First-principles data

Si₀.₅Ge₀.₅(001)-(2×1) at the Si in-plane lattice parameter (ε = −2.0%), otherwise clean, reaction H* + H* → H2(g) (recombinative desorption) at the two atoms of one dimer (Si-H and Ge-H), lateral cell area of 2.36 nm²
functional: r²SCAN+rVV10
remark: not checked against measurements; one random arrangement of the alloy; other bonds change too; the reference surface relaxed to a lower form; the surface rearranged as it relaxed
reaction energy to the separated products: 1.67 eV
energy of reaction to the adsorbed products (desorption not included): 1.60 eV
ΔE_des of the gaseous product: 0.06 eV

monoanion [CrF₃(OH)(H₂O)₂]⁻ in water solution, octahedrally coordinated, quartet spin state
functional: ωB97M-V/SMD//B3LYP-D4 with no outer waters
IAO charge on Cr: 1.58 e
average IAO charge per F ligand: -0.73 e
IAO charge per coordinated H2O (avg.): 0.12 e
q_IAO(OH ligand): -0.64 e
charge of the most positive hydrogen atom in the intrinsic atomic orbital basis: 0.430 e
Cr atomic spin density: 2.84